A Zn atom (bonded to 4 O; 3.71 Å from the defect) at interstitial H (charge -1; as H on metal; nearest metals In at 1.9 Å, In at 2.0 Å, Zn at 3.3 Å, Zn at 3.3 Å and Ga at 3.3 Å) in non-crystalline InGaZnO4 was studied in r²SCAN (remark: not checked against measurements; a learned potential made the glass; usually not the lowest form at this charge; without the cell's charged background, about 0.2 eV higher per unit of positive charge; with the core hole its sign may differ), where its initial-state chemical shift of the Zn 1s binding energy from its mean in the defect-free film equals -0.05 eV and its initial-state ΔBE(Zn 1s) vs. the same atom without the defect equals -0.13 eV.